Computed values

At the DD-PBE0 on HSE06 geometries level, a vacancy of Ge next to interstitial H in diamond-cubic Ge (Fd-3m) (at the measured lattice, charge -2, spin 1/2, about Cs symmetry, nucleus: Ge with 4 Ge at 2.46 to 2.54 Å, 2.54 Å from the atom with the most spin, mean of 2 alike) (remark: probably depends on the cell's size; sensitive to the k-mesh; the isotropic part lacks core polarization) shows a ⁷³Ge isotropic HF parameter a of -21.5 MHz and a ⁷³Ge anisotropic hf coupling A_aniso (A∥ = A_iso + 2A_aniso) of -2.93 MHz.